First-principles data

We ran ωB97M-V//ωB97X-D3(BJ) on the gas-phase electron-impact dissociative ionization IrOCl + e⁻ → Cl⁺ + IrO + 2e⁻ (remark: not checked against measurements; a ground state's spin is unsure) and found that its thermodynamic threshold (T = 0 K) is 16.98 eV. We ran r2SCAN meta-GGA on antipolar orthorhombic ZrO2 (Pbca) with 12.5% of the cations replaced by Nb and 6.25% of the anions by N (fully relaxed, single Zr28Nb4O60N4 SQS) (remark: not checked against measurements) and found that its relative energy (polar Pca2_1 phase = 0) is 0.0 meV per formula unit.